DFT results

Formula	Case	Method	Remark	log₁₀(r(Ru(0001))/r(hydroxylated Si₃N₄)), T = 150 °C
bare Ru(0001) versus β-Si3N4(0001) with 6.0 OH and 6.0 NH per nm²	initial uptake of tricarbonyl(trimethylenemethane)ruthenium after the inhibitor aniline (100 Pa; a full layer wherever it stays), precursor at 10 Pa	transition-state theory on optB88-vdW//r2SCAN+rVV10 (no better than guessing on published processes)	r2SCAN+rVV10 missed its lab check on sticking probabilities; first steps on ideal surfaces, not a film's selectivity; the slab has a lower form; this approach missed its lab check on selectivity; uptake on Ru(0001) may be too high; uptake on hydroxylated Si3N4 may be too low	12.8